PBEsol+U run on (001) scheelite-type praseodymium arsenate surface, t_film = 5.7 Å finished: net magnetization = 0.3 μB per atom
GGA-PBEsol run on InZnCsCl6 (space group #149) finished: calculated smallest direct gap = 3.719 eV
GGA-PBEsol run on (11-20) CoFe2Mn2 surface (space group #160), t_film = 6.1 Å (remark: doubtful) finished: surface energy = 3.1 J/m^2
HSE run on stannite-type ZnCu2SiTe4, substitutional In on the Cu site (In_Cu), 1/8 substitution (remark: doubtful) finished: substitutional energy = 2.1 eV
MACE-MPA-0 (machine-learned potential) run on Ag2Au5 (space group #15) finished: average volume per atom = 18 Å^3/atom
GGA-PBEsol run on Cu2MgSiS3Se (space group #8), substitutional Cl on the S site (Cl_S) (site 1 of 2), 1/15 substitution (remark: doubtful: it relaxed to a cell whose proportions differ from the given one's by over 8%) finished: calculated maximum bandgap in the neighbourhood of the Fermi energy = 0.517 eV, calculated energy gap between occupied and unoccupied states = 0.304 eV
DFT-LDA run on GaCo2Fe (space group #225) finished: density of states N(E) averaged over approximately E_F ± 0.4 eV = 0.713 states/eV per atom, electron spin polarization in an energy window around E_F = -34.66 %, maximum spin magnetic moment on a single atom = 2.664 Bohr magnetons
HSE run on (100) ordered Mg0.2Cd0.4Zn0.4S surface (space group #44), t_film = 7.9 Å finished: calculated smallest direct gap = 3.025 eV
SevenNet-0 (machine-learned potential) run on RhCuAl2 (space group Fm-3m), neutral Cu-on-Al antisite, 32-atom cell, from the pure elements finished: E_form = 0.5 eV
r²SCAN run on (100) Co2YGe2 surface (space group #139), t_film = 7.8 Å finished: mean distance to the closest neighbouring atom = 2.407 angstrom, distance between the top and bottom atomic planes of the slab = 6.409 angstrom, minimum interatomic distance = 2.248 angstrom
DFT-LDA run on (100) Mo4V3 surface (space group #139), t_film = 4.6 Å finished: workfunction = 4.3 eV
WC run on RuV8 (space group #139) finished: density of states N(E) averaged over approximately E_F ± 0.2 eV = 1.246 states/eV per atom
GGA-PBEsol run on platinum(II) sulfide (space group #84), substitutional Ge on the S site (Ge_S), 1/16 substitution finished: substitutional energy = 1.6 eV
PET-OMat-S (machine-learned potential) run on VNbB (space group #139) finished: single-crystal elastic constant C44 = 152.0 GPa, VRH Poisson's ratio = 0.272, polycrystalline P-wave velocity = 7.486 km s⁻¹, transverse acoustic velocity v_T in polycrystalline form = 4.191 km s⁻¹, Debye temperature from elastic wave velocities = 603.5 K
r²SCAN run on AlCu3Nb2 (space group #194) finished: formation energy = -0.2 eV per atom
r²SCAN run on Zn3Sr4F14 (space group #189) finished: average electron effective mass = 0.57 m_0
GGA-PBEsol run on BiGaTeO6 (space group P312) finished: Debye temperature from elastic wave velocities = 424.8 K
r²SCAN run on CdZn3S3Te (space group P3m1), neutral Zn vacancy (site 4 of 6), 48-atom cell finished: average displacement of first-nearest-neighbor atoms away from the defect site = 0.064 angstrom, greatest distance moved by any host atom = 0.163 angstrom
r²SCAN run on (100) AgPd6Mn2 surface (space group #12), t_film = 8.2 Å (remark: not the ground state) finished: density of states N(E) averaged over approximately E_F ± 0.2 eV = 0.611 states/eV per atom, electron spin polarization in an energy window around E_F = -20.75 %, maximum spin magnetic moment on a single atom = 4.398 Bohr magnetons
HSE run on (110) RuTa2 surface (space group #123), t_film = 4.5 Å (remark: doubtful: it includes the strain energy of another functional's geometry) finished: surface energy = 2.7 J/m^2
SevenNet-0 (machine-learned potential) run on GaInZnMg6 (space group #190) finished: transverse acoustic velocity v_T in polycrystalline form = 1.622 km s⁻¹, Debye temperature from elastic wave velocities = 197.6 K
r2SCAN+D3(BJ) run on Bi4Sb2Se4Te5 (space group #8), two-dimensional structure, 2-layer stack (remark: doubtful) finished: CBM depth below vacuum = 4.6 eV
HISS run on ordered GaP0.4As0.4Sb0.2 (space group #5) (remark: doubtful) finished: average electron effective mass = 0.17 m_0
PET-OMat-S (machine-learned potential) run on ordered ZnSiP1.5As0.5 (space group #5), substitutional Te on the As site (Te_As), 1/4 substitution finished: substitutional energy = 0.8 eV
WC run on GaSc3 (space group #221) finished: density of states N(E) averaged over approximately E_F ± 0.2 eV = 1.616 states/eV per atom, mean Fermi speed = 1.959 10⁵ m/s
r2SCAN+D3(BJ) run on ZrIBr2 (space group #63) finished: density of states N(E) averaged over approximately E_F ± 0.4 eV = 0.520 states/eV per atom
GGA-PBEsol run on W3Nb13 (space group #38), neutral W vacancy (V_W) (next to 7 Nb and 1 W), Nb-rich environment, 32 atoms per supercell finished: E_form = 2.9 eV
r2SCAN+SOC run on (101) Mo3Ta2 surface (space group #123), t_film = 12.5 Å finished: density of states N(E) averaged over approximately E_F ± 0.2 eV = 0.760 states/eV per atom
OFR2 run on Cu3AsS4 (space group #215), substitutional In on the As site (In_As), 1/4 substitution finished: density of states N(E) averaged over approximately E_F ± 0.4 eV = 0.442 states/eV per atom
r²SCAN run on In3N2As (space group #8), neutral In vacancy (V_In) (site 6 of 6), 36-site supercell finished: density of states N(E) averaged over approximately E_F ± 0.4 eV = 0.105 states/eV per atom
GGA-PBEsol run on titanium trisulfide (space group #11), substitutional La on the Ti site (La_Ti), 1/8 substitution (remark: doubtful: it includes the strain energy of another functional's geometry) finished: substitutional energy = 0.3 eV
HSE run on In6P2AsSb3 (space group #25), neutral P vacancy (V_P) (site 1 of 2), 24-site supercell finished: calculated energy gap between occupied and unoccupied states = 0.000 eV